Calculated properties

methyl-functionalized amorphous SiO2 (model of SiOCH) with 2.8 Si-CH3/nm² and 1.4 OH/nm², dicarbonyl(cyclopentadienyl)cobalt adsorbed on a full inhibitor layer of acetic acid (bound by AcOH + OH* → C2H3O2* + H2O; 0.7 per nm²), in-plane cell area 1.45 nm² by transition-state theory on rev-vdW-DF2//r2SCAN+rVV10 (remark: not checked against measurements; one patch of a glass that a learned potential made; the slab may have a lower form; with estimated vibrations) → Arrhenius activation energy of molecular desorption (250 °C) 0.47 eV, log10 of the rate constant of molecular desorption in s⁻¹ (150 °C) 11.5, log10 of the rate constant of molecular desorption in s⁻¹ (250 °C) 12.6
Ru(0001) with 1 ML of H in fcc hollow sites, tetrakis(dimethylamido)hafnium adsorbed, in-plane cell area 1.01 nm² by transition-state theory on r2SCAN+rVV10 (remark: not checked against measurements; another reaction may be faster) → Arrhenius activation energy of molecular desorption (250 °C) 1.07 eV, log10 of the prefactor of molecular desorption in s⁻¹ (250 °C) 20.2, log10 of the rate constant of molecular desorption in s⁻¹ (150 °C) 7.4, log10 of the rate constant of molecular desorption in s⁻¹ (250 °C) 9.9, log10 of the rate constant of molecular desorption in s⁻¹ (350 °C) 11.5, log10 of the rate constant of molecular desorption in s⁻¹ (450 °C) 12.7
amorphous HfO2 with 6.7 OH per nm², dicarbonyl(cyclopentadienyl)cobalt adsorbed, 1.19 nm² cell by transition-state theory on rev-vdW-DF2//r2SCAN+rVV10 (remark: not checked against measurements; one patch of a glass that a learned potential made) → Arrhenius activation energy of molecular desorption (250 °C) 0.68 eV, log10 of the rate constant of molecular desorption in s⁻¹ (150 °C) 9.8, log10 of the rate constant of molecular desorption in s⁻¹ (250 °C) 11.4, log10 of the rate constant of molecular desorption in s⁻¹ (350 °C) 12.4, log10 of the rate constant of molecular desorption in s⁻¹ (450 °C) 13.1
clean W(110), (tert-butylimido)tris(dimethylamido)tantalum adsorbed on a full inhibitor layer of aniline (bound by aniline → C6H6N* + ½ H2; 2.7 per nm²), in-plane cell area 1.48 nm² by transition-state theory on rev-vdW-DF2//r2SCAN+rVV10 (remark: not checked against measurements; with estimated vibrations) → Arrhenius activation energy of molecular desorption (250 °C) 0.73 eV, log10 of the rate constant of molecular desorption in s⁻¹ (150 °C) 11.0, log10 of the rate constant of molecular desorption in s⁻¹ (250 °C) 12.7
TiN(111) covered by a full O layer sitting where the next N layer would be, one-third H-terminated, with the O-MoF5* formed by O-H* + MoF6 → O-MoF5* + HF, H2 adsorbed, in-plane cell area 0.93 nm² by transition-state theory on rev-vdW-DF2//r2SCAN+rVV10 (remark: not checked against measurements) → Arrhenius activation energy of molecular desorption (250 °C) 0.02 eV, log10 of the rate constant of molecular desorption in s⁻¹ (150 °C) 12.3, log10 of the rate constant of molecular desorption in s⁻¹ (250 °C) 12.3, log10 of the rate constant of molecular desorption in s⁻¹ (350 °C) 12.3, log10 of the rate constant of molecular desorption in s⁻¹ (450 °C) 12.3
clean Cu(111), bis(2,4-dimethylpentadienyl)ruthenium adsorbed, in-plane cell area 1.48 nm² by transition-state theory on rev-vdW-DF2//r2SCAN+rVV10 (remark: this method missed its lab check on desorption) → Arrhenius activation energy of molecular desorption (250 °C) 0.78 eV, log10 of the rate constant of molecular desorption in s⁻¹ (150 °C) 7.8, log10 of the rate constant of molecular desorption in s⁻¹ (250 °C) 9.6, log10 of the rate constant of molecular desorption in s⁻¹ (350 °C) 10.8, log10 of the rate constant of molecular desorption in s⁻¹ (450 °C) 11.7
clean Mo(110), dimethylbis(methylcyclopentadienyl)hafnium adsorbed, in-plane cell area 1.12 nm² by transition-state theory on rev-vdW-DF2//r2SCAN+rVV10 (remark: this method missed its lab check on desorption; the adsorbed molecule has a nearly broken bond) → Arrhenius activation energy of molecular desorption (250 °C) 2.30 eV, log10 of the rate constant of molecular desorption in s⁻¹ (150 °C) -7.4, log10 of the rate constant of molecular desorption in s⁻¹ (250 °C) -2.1, log10 of the rate constant of molecular desorption in s⁻¹ (350 °C) 1.4, log10 of the rate constant of molecular desorption in s⁻¹ (450 °C) 3.9